harmonic transition-state theory on r2SCAN+rVV10//rev-vdW-DF2 gives the surface reaction Si$_{3}$H$_{8}$* → SiH$_{3}$SiHSiH$_{3}$* + H* on silicon-terminated Mo$_{3}$Si(110) precovered with 3.0 CO/nm² (in-plane cell area 1.35 nm²) (remark: the same calculation in rev-vdW-DF2 missed its lab check on clean surfaces' barriers; an adsorbate has partly split) a log10 of the site-normalized backward rate constant in s⁻¹ at unit coverages, 300 °C of 6.7.
harmonic transition-state theory on RPBE//rev-vdW-DF2 gives the reaction Ir(EtCp)(chd)* + O* → Ir(cyclo[CH2CHCHCHCHCH])(EtCp)* + OH* on Ir(111) (chd: 1,3-cyclohexadiene) (remark: an adsorbate's ring lies on the surface, and has nearly left its metal) a log10 of the site-normalized backward rate constant in s⁻¹ at unit coverages, 300 °C of -3.7.
r2SCAN+rVV10 gives the reaction Ni(CO)4 → Ni(CO)3* + CO* (dissociative adsorption) on clean cobalt (0001) surface (A = 0.84 nm² per surface cell) a Bader net atomic charge on the reacting Ni atom, transition state of 0.45 e and a Bader net atomic charge on the reacting C atom, transition state of 0.76 e.
transition-state theory with Eckart tunneling on r2SCAN-D4//ωB97X-D3(BJ) gives the reaction of SiH$_{2}$Cl$_{2}$ with PH$_{3}$ to form PH$_{2}$SiHCl$_{2}$ and H$_{2}$ in the gas phase (remark: the same calculation in ωB97M-V missed its lab check on rates) a log₁₀ of the second-order rate constant (cm³ molecule⁻¹ s⁻¹) in the infinite-pressure limit at 100 °C of -40.7, a log₁₀ of the second-order rate constant (cm³ molecule⁻¹ s⁻¹) in the infinite-pressure limit at 200 °C of -35.2, a log₁₀ of the second-order rate constant (cm³ molecule⁻¹ s⁻¹) in the infinite-pressure limit at 300 °C of -31.4 and a log₁₀ of the second-order rate constant (cm³ molecule⁻¹ s⁻¹) in the infinite-pressure limit at 400 °C of -28.7.
harmonic transition-state theory on optB88-vdW//rev-vdW-DF2 gives the reaction SiHCl3* → SiCl3* + H* on Si-terminated IrSi(011) (axes b < a < c) precovered with 19.1 Ir per nm² (1.57 nm² cell) (remark: the same calculation in rev-vdW-DF2 missed its lab check on clean surfaces' barriers; the surface itself rearranges; it may split as it lands; may be too fast, as any rise to the separated fragments isn't counted; further bonds break past the saddle) a decadic logarithm of the forward rate coefficient in s⁻¹ at 200 °C of 9.3, a decadic logarithm of the forward rate coefficient in s⁻¹ at 300 °C of 9.9 and a decadic logarithm of the forward rate coefficient in s⁻¹ at 400 °C of 10.2.
HSE gives substitutional Co on the Ti site in tetragonal STO (charge +1, spin 1, about C1 symmetry, nucleus: O with 1 Co at 1.85 Å, 1 Ti at 2.14 Å and 4 Sr at 2.69 to 2.76 Å, 1.85 Å from the atom with the most spin) (remark: a lower, rearranged state exists; some of the distortion may be the host's own) a principal component of A(¹⁷O) with the smallest absolute value of -12.7 MHz, an oxygen-17 hyperfine interaction tensor eigenvalue with the middle absolute value of -19.4 MHz, a ¹⁷O principal hyperfine coupling constant (largest in magnitude) of 21.4 MHz and a core correction A$_{1c}$ to the ¹⁷O Fermi-contact hyperfine coupling of -9.50 MHz.
rev-vdW-DF2 predicts that the reaction Al(CH3)2Cl* → Al(CH3)2* + Cl* on Al-terminated Al3Ti(110) precovered with 6.4 I per nm² (1.4 nm² cell) (remark: this method missed its lab check on clean surfaces' barriers; the layer has a lower arrangement that the search missed; the saddle has no imaginary mode on a rigid slab; the surface itself rearranges; counts from the reactant's rearranged layer; the top may be too high, as its layer is in a higher form than the reactant's) has a transition-state energy referenced to the vapour-phase reactant of 0.24 eV.
r2SCAN-D4/SMD//B3LYP-D4 gives the GeF$_{3}$-NH$_{2}$ + HF$_{2}$⁻ reaction in water (Ge–N cleavage, cluster model of an oxidized Ge nitride surface) (explicit solvation by 3 further H2O, 1 mol dm⁻³ etchant, by an associative mechanism) (remark: this method missed its lab check) a ΔG of the reactant complex vs. separated reactants (25 °C) of 21.4 kJ/mol, a ΔG for forming the first intermediate, an adduct, from the separate reactants at 25 °C of -25.5 kJ/mol, a relative Gibbs energy of TS2 (2 H transfers, 25 °C, separated reactants = 0) of -27.4 kJ/mol, a Gibbs free energy of the second intermediate (adduct) relative to the separated reactants at 25 °C of -38.7 kJ/mol, a G$_{rel}$ of the 3rd TS (3 H transfers, T = 25 °C, separated reactants as reference) of -40.0 kJ/mol and a Gibbs energy ΔG at 25 °C of the third intermediate (an adduct) referenced to infinitely separated reactants of -59.9 kJ/mol.
LAK on r2SCAN geometries gives an O atom (bonded to 2 Ga and 2 Zn; 2.83 Å from the defect) at interstitial H (charge -1; as H on metal; nearest metals Zn at 1.7 Å, Ga at 1.9 Å, Zn at 2.1 Å, Ga at 2.4 Å and Zn at 2.9 Å) in amorphous In-Ga-Zn-O (In:Ga:Zn = 1:3:6) (remark: such values missed their lab check; a learned potential made the glass; usually not the lowest form at this charge) a C_Q(¹⁷O) of -3.53 MHz.
HSE gives a Mg–Y defect pair (Mg$_\text{Hf}$–Y$_\text{Hf}$) in baddeleyite-type hafnia (charge 0, spin 1/2, about C1 symmetry, nucleus: Hf with 7 O at 2.05 to 2.29 Å, 2.29 Å from the atom with the most spin) (remark: the isotropic part lacks core polarization) a principal component of A(¹⁷⁷Hf) with the smallest absolute value of -7.02 MHz, a hafnium-177 hyperfine interaction tensor eigenvalue with the middle absolute value of -7.87 MHz and a largest-magnitude principal value of the ¹⁷⁷Hf hyperfine tensor of -8.18 MHz.
r²SCAN predicts that substitutional Be on the Pb site in tetragonal perovskite PTO has a shortest Be–O separation, defect charge 0 of 1.58 angstrom and a distance of the Be atom from the lattice site, charge 0 of 1.42 angstrom.
r2SCAN with semicore states predicts that an O atom (bonded to 2 In and 1 Ga at 1.84 to 2.13 Å) in amorphous In-Ga-Zn oxide (In:Ga:Zn = 4:1:1) (defect-free, quenched sample 7) (remark: such values missed their lab check; a learned potential made the glass) has a C_Q(¹⁷O) of 5.43 MHz.
rev-vdW-DF2 predicts that the Hf–Br bond cleavage HfBr* → Hf* + Br* on the Hf/N-terminated (100) face of HfN (remark: this method puts whole depositions too far uphill) has a ΔE$_{rxn}$ (species adsorbed separately) of 0.56 eV.
r2SCAN molecular dynamics gives the recoil ejection of O from the surface of initially adsorbate-free Ru(10$\bar{1}$0) slab with O added at an areal density of 13.1 nm⁻² (single trajectory, topmost O bonded to 2 Ru atoms of the slab and given 5.101 eV of kinetic energy along the outward normal, 0.92 nm² supercell, T = 0 K) an elevation of O relative to its starting height at an elapsed time of 7.35 fs of 0.53 angstrom, an elevation of O relative to its starting height at an elapsed time of 17.44 fs of 1.05 angstrom, an elevation of O relative to its starting height at an elapsed time of 32.83 fs of 1.56 angstrom and an elevation of O relative to its starting height at an elapsed time of 53.83 fs of 2.04 angstrom.
RPBE on rescaled PBEsol geometries gives the Mn solute atom at the (110) surface of tungsten (space group No. 229) ((5 4 $\bar{1}$) vicinal without reconstruction, Mn adatoms on 11.6 Å wide terraces separated by steps running along [1$\bar{1}$1], Mn–Mn spacing 8.2 Å parallel to the steps) a μ(Mn) of 3.5 μ_B.
r²SCAN gives c-Si (Fd-3m) at a substitutional O doping level of 7.7×10²⁰ cm⁻³ (atomic fraction 1.56%) (host at its undoped r2SCAN lattice constants, regularly spaced neutral dopants with local mm2 symmetry, without spin-orbit effects) (remark: not checked against measurements) a root-mean-square matrix element for electron scattering by dopants, multiplied by the cell volume, at wavevector transfer 0.58 Å⁻¹ and 0.04 eV from the band edge of 24 eV Å³.